the gas-phase reaction [In(OiPr)]2 → 2 In(OiPr) was studied in a collision-limit estimate on CCSD(T)//PBE0-D3(BJ) (remark: not checked against measurements), where its log10 of the upper limit to the high-pressure-limit rate constant (s⁻¹) at 200 °C equals 2.4, its log10 of the upper limit to the high-pressure-limit rate constant (s⁻¹) at 300 °C equals 5.5 and its log10 of the upper limit to the high-pressure-limit rate constant (s⁻¹) at 400 °C equals 7.6.
the gas-phase reaction Be(OMe)2 → Be(OMe) + OMe was studied in a collision-limit estimate on ωB97M(2)//PBE0-D3(BJ) (remark: not checked against measurements), where its log10 of the upper limit to the high-pressure-limit rate constant (s⁻¹) at 200 °C equals -38.2, its log10 of the upper limit to the high-pressure-limit rate constant (s⁻¹) at 300 °C equals -28.5 and its log10 of the upper limit to the high-pressure-limit rate constant (s⁻¹) at 400 °C equals -21.7.
the gas-phase reaction SeCl(NMe2) → SeCl + NMe2 was studied in a collision-limit estimate on CCSD(T)//PBE0-D3(BJ) (remark: not checked against measurements), where its log10 of the upper limit to the high-pressure-limit rate constant (s⁻¹) at 200 °C equals -7.2, its log10 of the upper limit to the high-pressure-limit rate constant (s⁻¹) at 300 °C equals -2.7 and its log10 of the upper limit to the high-pressure-limit rate constant (s⁻¹) at 400 °C equals 0.4.
the gas-phase reaction BH3(NCMe) → BH3 + MeCN (NCMe: acetonitrile) was studied in a collision-limit estimate on r2SCAN-D4//PBE0-D3(BJ) (remark: not checked against measurements), where its log10 of the upper limit to the high-pressure-limit rate constant (s⁻¹) at 200 °C equals 5.2, its log10 of the upper limit to the high-pressure-limit rate constant (s⁻¹) at 300 °C equals 7.3 and its log10 of the upper limit to the high-pressure-limit rate constant (s⁻¹) at 400 °C equals 8.7.
the gas-phase reaction InBr2 → InBr + Br was studied in a collision-limit estimate on ωB97M(2)//PBE0-D3(BJ) (remark: not checked against measurements), where its log10 of the upper limit to the high-pressure-limit rate constant (s⁻¹) at 200 °C equals -0.2, its log10 of the upper limit to the high-pressure-limit rate constant (s⁻¹) at 300 °C equals 2.5 and its log10 of the upper limit to the high-pressure-limit rate constant (s⁻¹) at 400 °C equals 4.3.
Within a collision-limit estimate on r2SCAN-D4//PBE0-D3(BJ), the gas-phase reaction Sc(OAc)3 → Sc(OAc)2 + OAc (remark: not checked against measurements) is found to have a log10 of the upper limit to the high-pressure-limit rate constant (s⁻¹) at 200 °C of -37.9, a log10 of the upper limit to the high-pressure-limit rate constant (s⁻¹) at 300 °C of -27.7 and a log10 of the upper limit to the high-pressure-limit rate constant (s⁻¹) at 400 °C of -20.6.
the gas-phase reaction [La(NHtBu)3]2 → 2 La(NHtBu)3 was studied in a collision-limit estimate on r2SCAN-D4//PBE0-D3(BJ) (remark: not checked against measurements), where its log10 of the upper limit to the high-pressure-limit rate constant (s⁻¹) at 200 °C equals -2.2, its log10 of the upper limit to the high-pressure-limit rate constant (s⁻¹) at 300 °C equals 1.7 and its log10 of the upper limit to the high-pressure-limit rate constant (s⁻¹) at 400 °C equals 4.4.
Within a collision-limit estimate on PBE0-D3(BJ), the gas-phase reaction SeH(NEt2) → SeH + NEt2 (remark: not checked against measurements) is found to have a log10 of the upper limit to the high-pressure-limit rate constant (s⁻¹) at 200 °C of -2.9, a log10 of the upper limit to the high-pressure-limit rate constant (s⁻¹) at 300 °C of 0.8 and a log10 of the upper limit to the high-pressure-limit rate constant (s⁻¹) at 400 °C of 3.3.
the gas-phase reaction Ga(NH2)3 → Ga(NH2)2 + NH2 was studied in a collision-limit estimate on r2SCAN-D4//PBE0-D3(BJ) (remark: not checked against measurements), where its log10 of the upper limit to the high-pressure-limit rate constant (s⁻¹) at 200 °C equals -19.7, its log10 of the upper limit to the high-pressure-limit rate constant (s⁻¹) at 300 °C equals -13.1 and its log10 of the upper limit to the high-pressure-limit rate constant (s⁻¹) at 400 °C equals -8.4.
the gas-phase reaction InF3(NH3) → InF3 + NH3 was studied in a collision-limit estimate on ωB97M(2)//PBE0-D3(BJ) (remark: not checked against measurements), where its log10 of the upper limit to the high-pressure-limit rate constant (s⁻¹) at 200 °C equals 1.5, its log10 of the upper limit to the high-pressure-limit rate constant (s⁻¹) at 300 °C equals 4.2 and its log10 of the upper limit to the high-pressure-limit rate constant (s⁻¹) at 400 °C equals 6.1.
the gas-phase reaction Ga(NMe2)(OH)2 → Ga(OH)2 + NMe2 was studied in a collision-limit estimate on ωB97M-V//PBE0-D3(BJ) (remark: not checked against measurements), where its log10 of the upper limit to the high-pressure-limit rate constant (s⁻¹) at 200 °C equals -14.0, its log10 of the upper limit to the high-pressure-limit rate constant (s⁻¹) at 300 °C equals -8.3 and its log10 of the upper limit to the high-pressure-limit rate constant (s⁻¹) at 400 °C equals -4.3.
Within a collision-limit estimate on ωB97M(2)//PBE0-D3(BJ), the gas-phase reaction GeCl(NMe2)3 → GeCl(NMe2)2 + NMe2 (remark: not checked against measurements) is found to have a log10 of the upper limit to the high-pressure-limit rate constant (s⁻¹) at 200 °C of -13.9, a log10 of the upper limit to the high-pressure-limit rate constant (s⁻¹) at 300 °C of -7.9 and a log10 of the upper limit to the high-pressure-limit rate constant (s⁻¹) at 400 °C of -3.7.
Within a collision-limit estimate on r2SCAN-D4//PBE0-D3(BJ), the gas-phase reaction AlMe2(OEt) → AlMe(OEt) + Me (remark: not checked against measurements) is found to have a log10 of the upper limit to the high-pressure-limit rate constant (s⁻¹) at 200 °C of -17.2, a log10 of the upper limit to the high-pressure-limit rate constant (s⁻¹) at 300 °C of -11.0 and a log10 of the upper limit to the high-pressure-limit rate constant (s⁻¹) at 400 °C of -6.7.
the gas-phase reaction SnH3(nPr) → SnH3 + nPr was studied in a collision-limit estimate on r2SCAN-D4//PBE0-D3(BJ) (remark: not checked against measurements), where its log10 of the upper limit to the high-pressure-limit rate constant (s⁻¹) at 200 °C equals -8.0, its log10 of the upper limit to the high-pressure-limit rate constant (s⁻¹) at 300 °C equals -3.3 and its log10 of the upper limit to the high-pressure-limit rate constant (s⁻¹) at 400 °C equals 0.0.
the gas-phase reaction AsPh3 → AsPh2 + Ph was studied in a collision-limit estimate on r2SCAN-D4//PBE0-D3(BJ) (remark: not checked against measurements), where its log10 of the upper limit to the high-pressure-limit rate constant (s⁻¹) at 200 °C equals -10.2, its log10 of the upper limit to the high-pressure-limit rate constant (s⁻¹) at 300 °C equals -4.8 and its log10 of the upper limit to the high-pressure-limit rate constant (s⁻¹) at 400 °C equals -1.0.
the gas-phase reaction HfCp2F2 → HfCp2F + F was studied in a collision-limit estimate on r2SCAN-D4//PBE0-D3(BJ) (remark: not checked against measurements), where its log10 of the upper limit to the high-pressure-limit rate constant (s⁻¹) at 200 °C equals -49.2, its log10 of the upper limit to the high-pressure-limit rate constant (s⁻¹) at 300 °C equals -37.6 and its log10 of the upper limit to the high-pressure-limit rate constant (s⁻¹) at 400 °C equals -29.5.
the gas-phase reaction [Au(Me-amd)]2 → 2 Au(Me-amd) (Me-amd: N,N'-dimethylacetamidinato) was studied in a collision-limit estimate on CCSD(T)//PBE0-D3(BJ) (remark: not checked against measurements), where its log10 of the upper limit to the high-pressure-limit rate constant (s⁻¹) at 200 °C equals -31.5, its log10 of the upper limit to the high-pressure-limit rate constant (s⁻¹) at 300 °C equals -22.3 and its log10 of the upper limit to the high-pressure-limit rate constant (s⁻¹) at 400 °C equals -15.8.
Within a collision-limit estimate on CCSD(T)//PBE0-D3(BJ), the gas-phase reaction TaF3(OH)2 → TaF3(OH) + OH (remark: not checked against measurements) is found to have a log10 of the upper limit to the high-pressure-limit rate constant (s⁻¹) at 200 °C of -35.1, a log10 of the upper limit to the high-pressure-limit rate constant (s⁻¹) at 300 °C of -25.7 and a log10 of the upper limit to the high-pressure-limit rate constant (s⁻¹) at 400 °C of -19.2.
Within a collision-limit estimate on ωB97M(2)//PBE0-D3(BJ), the gas-phase reaction CHI3 → CHI2 + I (remark: not checked against measurements) is found to have a log10 of the upper limit to the high-pressure-limit rate constant (s⁻¹) at 200 °C of -3.8, a log10 of the upper limit to the high-pressure-limit rate constant (s⁻¹) at 300 °C of -0.1 and a log10 of the upper limit to the high-pressure-limit rate constant (s⁻¹) at 400 °C of 2.5.
Within a collision-limit estimate on CCSD(T)//PBE0-D3(BJ), the gas-phase reaction GeH3(OMe) → GeH2(OMe) + H (remark: not checked against measurements) is found to have a log10 of the upper limit to the high-pressure-limit rate constant (s⁻¹) at 200 °C of -21.8, a log10 of the upper limit to the high-pressure-limit rate constant (s⁻¹) at 300 °C of -15.0 and a log10 of the upper limit to the high-pressure-limit rate constant (s⁻¹) at 400 °C of -10.2.
the gas-phase reaction CH2I2 → CHI2 + H was studied in a collision-limit estimate on PBE0-D3(BJ) (remark: not checked against measurements), where its log10 of the upper limit to the high-pressure-limit rate constant (s⁻¹) at 200 °C equals -25.6, its log10 of the upper limit to the high-pressure-limit rate constant (s⁻¹) at 300 °C equals -18.1 and its log10 of the upper limit to the high-pressure-limit rate constant (s⁻¹) at 400 °C equals -12.8.
the gas-phase reaction S(OiPr)2 → S(OiPr) + OiPr was studied in a collision-limit estimate on ωB97M-V//PBE0-D3(BJ) (remark: not checked against measurements), where its log10 of the upper limit to the high-pressure-limit rate constant (s⁻¹) at 200 °C equals -9.5, its log10 of the upper limit to the high-pressure-limit rate constant (s⁻¹) at 300 °C equals -4.3 and its log10 of the upper limit to the high-pressure-limit rate constant (s⁻¹) at 400 °C equals -0.6.
Within a collision-limit estimate on ωB97M(2)//PBE0-D3(BJ), the gas-phase reaction ReCp(CO)2(PEt3) → ReCp(CO)(PEt3) + CO (remark: not checked against measurements) is found to have a log10 of the upper limit to the high-pressure-limit rate constant (s⁻¹) at 200 °C of -13.4, a log10 of the upper limit to the high-pressure-limit rate constant (s⁻¹) at 300 °C of -7.9 and a log10 of the upper limit to the high-pressure-limit rate constant (s⁻¹) at 400 °C of -4.0.
Within a collision-limit estimate on PBE0-D3(BJ), the gas-phase reaction AlMe2Cl(NCMe) → AlMe2Cl + MeCN (NCMe: acetonitrile) (remark: not checked against measurements) is found to have a log10 of the upper limit to the high-pressure-limit rate constant (s⁻¹) at 200 °C of 8.3, a log10 of the upper limit to the high-pressure-limit rate constant (s⁻¹) at 300 °C of 9.9 and a log10 of the upper limit to the high-pressure-limit rate constant (s⁻¹) at 400 °C of 11.0.
the gas-phase reaction Y(SiMe3)3 → Y(SiMe3)2 + SiMe3 was studied in a collision-limit estimate on PBE0-D3(BJ) (remark: not checked against measurements), where its log10 of the upper limit to the high-pressure-limit rate constant (s⁻¹) at 200 °C equals -3.7, its log10 of the upper limit to the high-pressure-limit rate constant (s⁻¹) at 300 °C equals 0.4 and its log10 of the upper limit to the high-pressure-limit rate constant (s⁻¹) at 400 °C equals 3.3.
the gas-phase reaction Zr(CH2SiMe3)Cl3 → ZrCl3 + CH2SiMe3 was studied in a collision-limit estimate on ωB97M-V//PBE0-D3(BJ) (remark: not checked against measurements), where its log10 of the upper limit to the high-pressure-limit rate constant (s⁻¹) at 200 °C equals -14.1, its log10 of the upper limit to the high-pressure-limit rate constant (s⁻¹) at 300 °C equals -8.2 and its log10 of the upper limit to the high-pressure-limit rate constant (s⁻¹) at 400 °C equals -4.0.
the gas-phase reaction W(CO)5(py) → W(CO)4(py) + CO (py: pyridine) was studied in a collision-limit estimate on PBE0-D3(BJ) (remark: not checked against measurements), where its log10 of the upper limit to the high-pressure-limit rate constant (s⁻¹) at 200 °C equals -1.8, its log10 of the upper limit to the high-pressure-limit rate constant (s⁻¹) at 300 °C equals 1.7 and its log10 of the upper limit to the high-pressure-limit rate constant (s⁻¹) at 400 °C equals 4.2.
the gas-phase reaction BH3(NMe3) → BH3 + NMe3 was studied in a collision-limit estimate on PBE0-D3(BJ) (remark: not checked against measurements), where its log10 of the upper limit to the high-pressure-limit rate constant (s⁻¹) at 200 °C equals 0.7, its log10 of the upper limit to the high-pressure-limit rate constant (s⁻¹) at 300 °C equals 3.8 and its log10 of the upper limit to the high-pressure-limit rate constant (s⁻¹) at 400 °C equals 5.9.
the gas-phase reaction Al(iPr)Cl2 → AlCl2 + iPr was studied in a collision-limit estimate on PBE0-D3(BJ) (remark: not checked against measurements), where its log10 of the upper limit to the high-pressure-limit rate constant (s⁻¹) at 200 °C equals -12.5, its log10 of the upper limit to the high-pressure-limit rate constant (s⁻¹) at 300 °C equals -7.0 and its log10 of the upper limit to the high-pressure-limit rate constant (s⁻¹) at 400 °C equals -3.1.
Within a collision-limit estimate on ωB97M-V//PBE0-D3(BJ), the gas-phase reaction Sc(dmamp)3 → Sc(dmamp)2 + dmamp (dmamp: 1-dimethylamino-2-methyl-2-propoxo) (remark: not checked against measurements; the functionals disagree widely) is found to have a log10 of the upper limit to the high-pressure-limit rate constant (s⁻¹) at 200 °C of -37.9, a log10 of the upper limit to the high-pressure-limit rate constant (s⁻¹) at 300 °C of -27.4 and a log10 of the upper limit to the high-pressure-limit rate constant (s⁻¹) at 400 °C of -20.0.
the gas-phase reaction IrCp(C2H4)2 → Ir(C2H4)2 + Cp was studied in a collision-limit estimate on CCSD(T)//PBE0-D3(BJ) (remark: not checked against measurements), where its log10 of the upper limit to the high-pressure-limit rate constant (s⁻¹) at 200 °C equals -20.6, its log10 of the upper limit to the high-pressure-limit rate constant (s⁻¹) at 300 °C equals -13.5 and its log10 of the upper limit to the high-pressure-limit rate constant (s⁻¹) at 400 °C equals -8.5.
Within a collision-limit estimate on ωB97M-V//PBE0-D3(BJ), the gas-phase reaction S(NEtMe)2 → S(NEtMe) + NEtMe (remark: not checked against measurements) is found to have a log10 of the upper limit to the high-pressure-limit rate constant (s⁻¹) at 200 °C of -1.2, a log10 of the upper limit to the high-pressure-limit rate constant (s⁻¹) at 300 °C of 2.6 and a log10 of the upper limit to the high-pressure-limit rate constant (s⁻¹) at 400 °C of 5.2.